Computed values

Formula & Space group & Case & Functional & Remark & Energy of substitution [eV] \\
\hline
intermetallic Sr3Rh2Zn & R-3c, #167 & substitutional Ca impurity at the Sr site (Ca_Sr), sublattice concentration 1/12 & hybrid DFT (HSE06) & - & -0.1 \\
MgCdHg2Te4 & I-42m & Zn substituting for Hg, 1 in 8 & SevenNet-l3i5 (machine-learned potential) & - & -0.6 \\
Sr2HgO2Br2 & C2/m, #12 & substitutional Zn impurity at the Hg site (Zn_Hg), sublattice concentration 1/4 & MACE-MPA-0 (machine-learned potential) & - & -1.5 \\
SrHfO3 & Pnma & Mn substituting for Hf, 1 in 8 & DFT-PBEsol & - & 5.7 \\
cerium nickel arsenide CeNiAs & P-6m2, #187 & substitutional Si impurity at the As site (Si_As), sublattice concentration 1/8 & hybrid DFT (HSE06) & doubtful: it includes the strain energy of another functional's geometry & 0.5 \\
LaPtBN & P4/nmm & Y substituting for La, 1 in 8 & DFT (r2SCAN) & - & -0.1 \\
lead titanium oxide PbTi3O7 & P21/m, #11 & substitutional In impurity at the Ti site (In_Ti) (site 3 of 3), sublattice concentration 1/12 & SevenNet-l3i5+D3(BJ) (machine-learned potential) & - & 5.4 \\
strontium bismuth oxide SrBi2O6 & P-31m, #162 & substitutional Se impurity at the O site (Se_O), sublattice concentration 1/18 & DFT (r2SCAN) & - & 2.3 \\